Simulation summary

| Formula | System | Functional | Remark | Result |
|---|---|---|---|---|
| 6-cation-layer rutile (P42/mnm) TiO2(110) slab in vacuum | 2×1 cell, bare, doped with 1 Ce for Ti per 38 Å² cell, dopants in the middle layers | r2SCAN+rVV10 | not checked against measurements | mean change on doping in the bond vectors of cation layer 1, counted from the surface, mean of both faces 0.01 Å; mean change on doping in the bond vectors of cation layer 2, counted from the surface, mean of both faces 0.03 Å; mean change on doping in the bond vectors of cation layer 3, counted from the surface, mean of both faces 0.12 Å |
| a free-standing (101) film of 6 cation layers cut from tetragonal (P42/nmc) Hf0.5Zr0.5O2 | indexed on a 3.6 × 3.6 × 5.2 Å cell, Hf and Zr in alternate planes, bare, doped with 2 Dy for Hf and 1 O vacancy per 45 Å² cell, dopants in the outermost cation layer | r2SCAN+rVV10 | not checked against measurements; the doped film is only metastable | layer-resolved mean bond-vector change on doping, cation layer 1 from the dopant side 0.40 Å; layer-resolved mean bond-vector change on doping, cation layer 2 from the dopant side 0.42 Å; layer-resolved mean bond-vector change on doping, cation layer 3 from the dopant side 0.10 Å; layer-resolved mean bond-vector change on doping, cation layer 4 from the dopant side 0.03 Å; layer-resolved mean bond-vector change on doping, cation layer 5 from the dopant side 0.01 Å; layer-resolved mean bond-vector change on doping, cation layer 6 from the dopant side 0.02 Å |
| a free-standing (-111) film of 6 cation layers cut from monoclinic (P21/c) ZrO2 | bare, doped with 1 Be for Zr and 1 O vacancy per 44 Å² cell, dopants in the middle layers | r2SCAN+rVV10 | not checked against measurements | mean change on doping in the bond vectors of cation layer 1, counted from the surface, mean of both faces 0.02 Å; mean change on doping in the bond vectors of cation layer 2, counted from the surface, mean of both faces 0.06 Å; mean change on doping in the bond vectors of cation layer 3, counted from the surface, mean of both faces 0.32 Å |
| a free-standing (-111) film of 6 cation layers cut from monoclinic (P21/c) Hf0.5Zr0.5O2 | Hf and Zr in alternate planes, bare, doped with 2 Y for Hf and 1 O vacancy per 44 Å² cell, dopants in the second cation layer | r2SCAN+rVV10 | not checked against measurements; includes a move of the O vacancy to the surface | layer-resolved mean bond-vector change on doping, cation layer 1 from the dopant side 0.81 Å; layer-resolved mean bond-vector change on doping, cation layer 2 from the dopant side 0.42 Å; layer-resolved mean bond-vector change on doping, cation layer 3 from the dopant side 0.18 Å; layer-resolved mean bond-vector change on doping, cation layer 4 from the dopant side 0.09 Å; layer-resolved mean bond-vector change on doping, cation layer 5 from the dopant side 0.05 Å; layer-resolved mean bond-vector change on doping, cation layer 6 from the dopant side 0.03 Å |
| a free-standing (-111) film of 6 cation layers cut from monoclinic (P21/c) HfO2 | bare, doped with 1 Zr for Hf per 44 Å² cell, dopants in the outermost cation layer | r2SCAN+rVV10 | not checked against measurements | layer-resolved mean bond-vector change on doping, cation layer 1 from the dopant side 0.02 Å; layer-resolved mean bond-vector change on doping, cation layer 2 from the dopant side 0.00 Å; layer-resolved mean bond-vector change on doping, cation layer 3 from the dopant side 0.00 Å; layer-resolved mean bond-vector change on doping, cation layer 4 from the dopant side 0.00 Å; layer-resolved mean bond-vector change on doping, cation layer 5 from the dopant side 0.00 Å; layer-resolved mean bond-vector change on doping, cation layer 6 from the dopant side 0.00 Å |
| freestanding (111)-oriented monoclinic Hf0.5Zr0.5O2 (P21/c) thin film with a thickness of 6 cation layers | Hf and Zr in alternate planes, bare, doped with 1 Ge for Hf per 49 Å² cell, dopants in the second cation layer | r2SCAN+rVV10 | not checked against measurements | layer-resolved mean bond-vector change on doping, cation layer 1 from the dopant side 0.17 Å; layer-resolved mean bond-vector change on doping, cation layer 2 from the dopant side 0.23 Å; layer-resolved mean bond-vector change on doping, cation layer 3 from the dopant side 0.09 Å; layer-resolved mean bond-vector change on doping, cation layer 4 from the dopant side 0.03 Å; layer-resolved mean bond-vector change on doping, cation layer 5 from the dopant side 0.01 Å; layer-resolved mean bond-vector change on doping, cation layer 6 from the dopant side 0.01 Å |
| a free-standing (100) film of 6 cation layers cut from β (C2/m) Ga2O3 | indexed on a 12.2 × 3.0 × 5.8 Å cell, 2×1 cell, bare, doped with 1 Al for Ga per 35 Å² cell, dopants in the second cation layer | r2SCAN+rVV10 | not checked against measurements | layer-resolved mean bond-vector change on doping, cation layer 1 from the dopant side 0.02 Å; layer-resolved mean bond-vector change on doping, cation layer 2 from the dopant side 0.04 Å; layer-resolved mean bond-vector change on doping, cation layer 3 from the dopant side 0.01 Å; layer-resolved mean bond-vector change on doping, cation layer 4 from the dopant side 0.00 Å; layer-resolved mean bond-vector change on doping, cation layer 5 from the dopant side 0.00 Å; layer-resolved mean bond-vector change on doping, cation layer 6 from the dopant side 0.00 Å |
| wurtzite AlN (0001) slab model (space group P63mc, 7 cation layers, no substrate) | 2×2 cell, with 3 × (OH⁻ added on the positive face and H⁺ added on the negative face), doped with 1 Y for Al per 33 Å² cell, dopants in the middle layers | r2SCAN+rVV10 | not checked against measurements | average bond-vector distortion on doping, cation layer 1 counted from the P⁺ face 0.02 Å; average bond-vector distortion on doping, cation layer 2 counted from the P⁺ face 0.05 Å; average bond-vector distortion on doping, cation layer 3 counted from the P⁺ face 0.11 Å; average bond-vector distortion on doping, cation layer 4 counted from the P⁺ face 0.15 Å; average bond-vector distortion on doping, cation layer 5 counted from the P⁺ face 0.06 Å; average bond-vector distortion on doping, cation layer 6 counted from the P⁺ face 0.01 Å |
| a free-standing (-111) film of 6 cation layers cut from monoclinic (P21/c) HfO2 | bare, doped with 2 Y for Hf and 1 O vacancy per 44 Å² cell, dopants in the second cation layer | r2SCAN+rVV10 | not checked against measurements; includes a move of the O vacancy to the surface | layer-resolved mean bond-vector change on doping, cation layer 1 from the dopant side 0.82 Å; layer-resolved mean bond-vector change on doping, cation layer 2 from the dopant side 0.42 Å; layer-resolved mean bond-vector change on doping, cation layer 3 from the dopant side 0.17 Å; layer-resolved mean bond-vector change on doping, cation layer 4 from the dopant side 0.09 Å; layer-resolved mean bond-vector change on doping, cation layer 5 from the dopant side 0.05 Å; layer-resolved mean bond-vector change on doping, cation layer 6 from the dopant side 0.04 Å |
| 6-cation-layer rutile (P42/mnm) TiO2(110) slab in vacuum | 2×1 cell, bare, doped with 1 Be for Ti and 1 O vacancy per 38 Å² cell, dopants in the middle layers | r2SCAN+rVV10 | not checked against measurements | mean change on doping in the bond vectors of cation layer 1, counted from the surface, mean of both faces 0.01 Å; mean change on doping in the bond vectors of cation layer 2, counted from the surface, mean of both faces 0.03 Å; mean change on doping in the bond vectors of cation layer 3, counted from the surface, mean of both faces 0.35 Å |
| unsupported (100) nanosheet comprising 6 cationic layers of orthorhombic Pca21-HfO2 | polar axis c, 1×2 cell, bare, doped with 2 Dy for Hf and 1 O vacancy per 51 Å² cell, dopants in the second cation layer | r2SCAN+rVV10 | not checked against measurements | layer-resolved mean bond-vector change on doping, cation layer 1 from the dopant side 0.58 Å; layer-resolved mean bond-vector change on doping, cation layer 2 from the dopant side 0.41 Å; layer-resolved mean bond-vector change on doping, cation layer 3 from the dopant side 0.18 Å; layer-resolved mean bond-vector change on doping, cation layer 4 from the dopant side 0.04 Å; layer-resolved mean bond-vector change on doping, cation layer 5 from the dopant side 0.02 Å; layer-resolved mean bond-vector change on doping, cation layer 6 from the dopant side 0.01 Å |
| freestanding (-111)-oriented monoclinic Hf0.5Zr0.5O2 (P21/c) thin film with a thickness of 6 cation layers | Hf and Zr in alternate planes, bare, doped with 1 Ba for Hf and 1 O vacancy per 44 Å² cell, dopants in the middle layers | r2SCAN+rVV10 | not checked against measurements | mean change on doping in the bond vectors of cation layer 1, counted from the surface, mean of both faces 0.03 Å; mean change on doping in the bond vectors of cation layer 2, counted from the surface, mean of both faces 0.06 Å; mean change on doping in the bond vectors of cation layer 3, counted from the surface, mean of both faces 0.36 Å |
| 6-cation-layer rutile (P42/mnm) TiO2(110) slab in vacuum | 2×1 cell, bare, doped with 1 Ta for Ti and 1 N for O per 38 Å² cell, dopants in the middle layers | r2SCAN+rVV10 | not checked against measurements | mean change on doping in the bond vectors of cation layer 1, counted from the surface, mean of both faces 0.00 Å; mean change on doping in the bond vectors of cation layer 2, counted from the surface, mean of both faces 0.01 Å; mean change on doping in the bond vectors of cation layer 3, counted from the surface, mean of both faces 0.04 Å |
| unsupported (101) nanosheet comprising 6 cationic layers of t-Hf0.5Zr0.5O2 (P42/nmc) | indexed on a 3.6 × 3.6 × 5.2 Å cell, Hf and Zr in alternate planes, bare, doped with 1 Zn for Hf and 1 O vacancy per 45 Å² cell, dopants in the outermost cation layer | r2SCAN+rVV10 | not checked against measurements; the doped film is only metastable | layer-resolved mean bond-vector change on doping, cation layer 1 from the dopant side 0.57 Å; layer-resolved mean bond-vector change on doping, cation layer 2 from the dopant side 0.21 Å; layer-resolved mean bond-vector change on doping, cation layer 3 from the dopant side 0.04 Å; layer-resolved mean bond-vector change on doping, cation layer 4 from the dopant side 0.01 Å; layer-resolved mean bond-vector change on doping, cation layer 5 from the dopant side 0.00 Å; layer-resolved mean bond-vector change on doping, cation layer 6 from the dopant side 0.00 Å |
| a free-standing (111) film of 6 cation layers cut from polar orthorhombic (Pca21) Hf0.5Zr0.5O2 | polar axis c, Hf and Zr in alternate planes, with 1 × (OH⁻ added on the positive face and H⁺ added on the negative face), doped with 1 Si for Hf per 45 Å² cell, dopants in the outermost cation layer at the polarization's negative face | r2SCAN+rVV10 | not checked against measurements; includes a lasting rearrangement of the host | average bond-vector distortion on doping, cation layer 1 counted from the P⁺ face 0.00 Å; average bond-vector distortion on doping, cation layer 2 counted from the P⁺ face 0.00 Å; average bond-vector distortion on doping, cation layer 3 counted from the P⁺ face 0.01 Å; average bond-vector distortion on doping, cation layer 4 counted from the P⁺ face 0.02 Å; average bond-vector distortion on doping, cation layer 5 counted from the P⁺ face 0.08 Å; average bond-vector distortion on doping, cation layer 6 counted from the P⁺ face 0.47 Å |
| freestanding (-111)-oriented monoclinic ZrO2 (P21/c) thin film with a thickness of 6 cation layers | bare, doped with 1 Ti for Zr per 44 Å² cell, dopants in the middle layers | r2SCAN+rVV10 | not checked against measurements | mean change on doping in the bond vectors of cation layer 1, counted from the surface, mean of both faces 0.01 Å; mean change on doping in the bond vectors of cation layer 2, counted from the surface, mean of both faces 0.03 Å; mean change on doping in the bond vectors of cation layer 3, counted from the surface, mean of both faces 0.06 Å |